[PBE0-D3(BJ)//ωB97X-D3(BJ)] gaseous PdBr2, name: palladium dibromide: relative electronic energy of the triplet (singlet = 0) = 0.01 eV
[ωB97M-V//ωB97X-D3(BJ)] gaseous PtCl3⁺, singlet, cation of: platinum trichloride: relative electronic energy of the triplet (singlet = 0) = 0.21 eV
[PBE0-D3(BJ)//ωB97X-D3(BJ)] gaseous MoO(NMe2)2, name: bis(dimethylamido)oxomolybdenum: relative electronic energy of the triplet (singlet = 0) = 0.07 eV
[PBE0-D3(BJ)//ωB97X-D3(BJ)] gaseous Rh(CNMe)⁻, singlet, anion of: (methyl isocyanide)rhodium: relative electronic energy of the triplet (singlet = 0) = 0.58 eV
[r2SCAN-D4//ωB97X-D3(BJ)] gaseous ScH2⁺, singlet, cation of: scandium dihydride (remark: a ground state's spin is unsure): relative electronic energy of the triplet (singlet = 0) = 0.02 eV
[ωB97M-V//ωB97X-D3(BJ)] gaseous RuH3⁻, singlet, anion of: ruthenium trihydride (remark: a ground state's spin is unsure): relative electronic energy of the triplet (singlet = 0) = 0.10 eV, singlet–quintet electronic energy gap (E_quintet − E_singlet) = 0.57 eV
[PBE0-D3(BJ)//ωB97X-D3(BJ)] gaseous RhMe2⁻, singlet, anion of: dimethylrhodium: relative electronic energy of the triplet (singlet = 0) = 0.43 eV
[PBE0-D3(BJ)//ωB97X-D3(BJ)] gaseous Rh(C2H4)(CO)⁺, singlet, cation of: carbonyl(ethylene)rhodium (remark: a ground state's spin is unsure): relative electronic energy of the triplet (singlet = 0) = 0.24 eV
[PBE0-D3(BJ)//ωB97X-D3(BJ)] gaseous Pd(hfac)⁻, singlet, anion of: (hexafluoroacetylacetonato)palladium: relative electronic energy of the triplet (singlet = 0) = 0.37 eV
[ωB97M-V//ωB97X-D3(BJ)] gaseous Me-amd⁺, singlet, rearranged, cation of: the neutral radical of the N,N'-dimethylacetamidinato ligand: relative electronic energy of the triplet (singlet = 0) = 0.53 eV
[r2SCAN-D4//ωB97X-D3(BJ)] gaseous Zr(MeCp)2Me⁻, singlet, anion of: methylbis(methylcyclopentadienyl)zirconium (remark: a ground state's spin is unsure): relative electronic energy of the triplet (singlet = 0) = 0.00 eV
[r2SCAN-D4//ωB97X-D3(BJ)] gaseous RuOF2, name: difluorooxoruthenium: relative electronic energy of the triplet (singlet = 0) = 0.02 eV
[PBE0-D3(BJ)//ωB97X-D3(BJ)] gaseous RuOBr⁺, singlet, cation of: bromooxoruthenium (remark: a ground state's spin is unsure): relative electronic energy of the triplet (singlet = 0) = 0.29 eV, singlet–quintet electronic energy gap (E_quintet − E_singlet) = 0.17 eV
[B2GP-PLYP-D3(BJ)//ωB97X-D3(BJ)] gaseous RhOF2⁺, singlet, cation of: difluorooxorhodium (remark: a ground state's spin is unsure): relative electronic energy of the triplet (singlet = 0) = 0.84 eV, singlet–quintet electronic energy gap (E_quintet − E_singlet) = 1.59 eV
[r2SCAN-D4//ωB97X-D3(BJ)] gaseous Ru(CO)2(CNMe), name: dicarbonyl(methyl isocyanide)ruthenium: relative electronic energy of the triplet (singlet = 0) = 0.30 eV
[PBE0-D3(BJ)//ωB97X-D3(BJ)] gaseous IrMeCl3⁻, singlet, anion of: trichloro(methyl)iridium (remark: a ground state's spin is unsure): relative electronic energy of the triplet (singlet = 0) = -0.01 eV